Calculated properties

W<sub>2</sub>CoPt in Pmmm, No. 47 by r2SCAN-L -> ΔE<sub>f</sub> 0.0 eV/atom
PbCuAsS<sub>4</sub> in C2, No. 5 by r2SCAN meta-GGA -> volume per atom 24 Å³/atom
YScCTe in P6<sub>3</sub>mc, No. 186 by HSE06 hybrid DFT -> electronic density of states near the Fermi level (within about 0.2 eV) 0.106 states/eV per atom
Ni3CuAl2 in P3m1 by DFT-LDA -> calculated band gap 0.0 eV
Sn<sub>5</sub>S<sub>3</sub>Te<sub>2</sub> in Immm, No. 71 by DFT-LDA (remark: without LO-TO splitting) -> highest-frequency Γ mode without LO–TO splitting 206 cm⁻¹
NiGe<sub>4</sub> in P3<sub>1</sub>21, No. 152, biaxially strained by -1% in the (0001) plane by r2SCAN meta-GGA -> calculated band gap 0.0 eV
Co<sub>3</sub>Ag<sub>7</sub> in C2/m, No. 12, lattice parameters set to Co<sub>3</sub>Pt<sub>7</sub> values by DFT (PBEsol) -> avg. NN distance r<sub>NN</sub> 2.575 angstrom, avg. NN distance at the Ag site (12 neighbors) 2.703 angstrom
AgInTe<sub>2</sub> in Pna2<sub>1</sub>, No. 33 by HSE06 hybrid DFT -> absorption edge at α = 10 μm⁻¹ 2.226 eV, reflectance R at λ = 589 nm 29.30 %, n(589 nm) 3.321, imaginary part of the refractive index at 589 nm 0.344, n(193 nm) 1.708, imaginary part of the refractive index at 193 nm 2.216 [experiment: AgInTe2 (chalcopyrite, I-42d): refractive index = 3.4]
Fe<sub>5</sub>Ga in P4/mmm, No. 123 by PBEsol+DMFT -> largest persistent d-electron local moment in the paramagnet 1.999 Bohr magnetons, largest instantaneous d-shell magnetic moment 2.436 Bohr magnetons
theta-TaN in P-6m2, -2.4% biaxial strain in the (10-10) plane by r2SCAN meta-GGA -> electronic density of states near the Fermi level (within about 0.2 eV) 0.018 states/eV per atom, strain energy 33.96 meV per atom, mean biaxial stress (tension positive) -21.99 GPa
Ba2PbS3 in P-3m1 by SevenNet-0 (machine-learned potential) (remark: without LO-TO splitting) -> highest-frequency Γ mode without LO–TO splitting 232 cm⁻¹
MgZrSc<sub>5</sub>Sn in Amm2, No. 38 by DFT-LDA -> electronic density of states near the Fermi level (within about 0.2 eV) 1.693 states/eV per atom
ZnSnBi<sub>2</sub> in Pmmn, No. 59, uniaxial strain ε = -2% along [001] by DFT (PBEsol) -> electronic density of states near the Fermi level (within about 0.2 eV) 0.474 states/eV per atom, strain energy 0.841 meV per atom, uniaxial stress σ (positive in tension) -0.489 GPa
Fe<sub>3</sub>CoSi<sub>4</sub> in R3, No. 146 by PET-OMat-S (machine-learned potential) -> volume per atom 11 Å³/atom
CdGa<sub>2</sub>SnAs<sub>4</sub> in I-42m, No. 121 by r2SCAN-L (remark: doubtful: the gap is so narrow that the bands may be crossed or inverted) -> calculated band gap 0.0 eV
Ti2Fe2RhPdAl2 in P-4m2 by r2SCAN meta-GGA (remark: doubtful) -> net spin moment 0.1 μ_B/atom
VCo<sub>2</sub>Sn in Fm-3m, No. 225 by HSE06 hybrid DFT -> ΔE<sub>f</sub> -0.2 eV/atom
Ag<sub>8</sub>Li in P-3m1, No. 164, lattice parameters set to Ag<sub>8</sub>Cu values by r2SCAN meta-GGA -> electronic density of states near the Fermi level (within about 0.2 eV) 0.261 states/eV per atom
CaAl<sub>2</sub>As<sub>2</sub> in R-3m, No. 166 by SCAN (remark: doubtful: it includes the strain energy of another functional's geometry) -> ΔE<sub>f</sub> -0.8 eV/atom
Rh<sub>2</sub>Ni<sub>4</sub>In<sub>7</sub>Sn in Pm, No. 6, lattice parameters set to Rh<sub>2</sub>Pt<sub>4</sub>In<sub>7</sub>Sn values by DFT (PBEsol) -> electronic density of states near the Fermi level (within about 0.4 eV) 0.669 states/eV per atom
ScPt5As in P4/mmm by r2SCAN meta-GGA -> electronic density of states near the Fermi level (within about 0.2 eV) 0.211 states/eV per atom, Voigt–Reuss–Hill shear modulus 76.35 GPa, Hill-averaged Young's modulus 204.1 GPa, C11 296.9 GPa, C12 174.3 GPa, C13 160.6 GPa
TeSe<sub>3</sub>O<sub>8</sub> in Pm, No. 6, uniaxial strain ε = -1% along [010] by r2SCAN+D3(BJ) -> lattice parameter a 4.510 angstrom, lattice constant b 5.077 angstrom, lattice constant c 7.420 angstrom, ρ 4.815 g/cm3, avg. NN distance r<sub>NN</sub> 1.720 angstrom, distance from selenium to the closest atom in its first coordination shell 1.631 angstrom
Ti in Pm-3n, No. 223 by HSE06 hybrid DFT -> electronic density of states near the Fermi level (within about 0.2 eV) 0.498 states/eV per atom, spin polarisation near the Fermi level -54.32 %, Voigt–Reuss–Hill shear modulus 29.72 GPa, Hill-averaged Young's modulus 81.19 GPa, C11 198.2 GPa, C12 52.39 GPa [experiment: Ti (P63/mmc): shear modulus = 43.8 GPa (293 K), Young's modulus = 110 GPa (annealed)]
MgAu2SiS2Se2 in C2 by PET-MAD-S 1.6 (machine-learned potential) (remark: without LO-TO splitting) -> highest-frequency Γ mode without LO–TO splitting 484 cm⁻¹
NiAg2Sn4 in C2/m by r2SCAN meta-GGA -> volume per atom 21 Å³/atom
BaCo2Ge in P63/mmc, at 3 GPa by DFT-LDA -> electronic density of states near the Fermi level (within about 0.2 eV) 1.241 states/eV per atom, spin polarisation near the Fermi level -43.67 %, max. atomic spin moment m<sub>s</sub> 0.472 Bohr magnetons
PbMoF<sub>6</sub> in P312, No. 149 by r2SCAN meta-GGA -> volume per atom 17 Å³/atom
Hf<sub>2</sub>ZrNbS<sub>8</sub> in P3m1, No. 156 by HSE06+D3(BJ) -> calculated band gap 0.0 eV
Cd<sub>3</sub>Zn<sub>4</sub>S<sub>5</sub>Se<sub>2</sub> in R3m, No. 160, lattice parameters set to Mg<sub>3</sub>Zn<sub>4</sub>S<sub>5</sub>Se<sub>2</sub> values by r2SCAN meta-GGA -> calculated E<sub>g</sub> (direct) 1.257 eV
MnPd3 in P63/mmc by PET-OMat-S (machine-learned potential) -> C44 43.91 GPa, Poisson's ratio from the Hill-averaged bulk and shear moduli 0.343, polycrystalline longitudinal sound velocity 4.583 km s⁻¹, polycrystalline shear wave velocity 2.238 km s⁻¹, Debye temperature Θ<sub>D</sub> from the average sound velocity 302.5 K
Cs3NaSe4 in Immm by AM05 -> calculated band gap 0.6 eV
Au<sub>2</sub>InSn in Pmmn, No. 59, geometry optimized from Pmmn by r2SCAN meta-GGA -> electronic density of states near the Fermi level (within about 0.2 eV) 0.307 states/eV per atom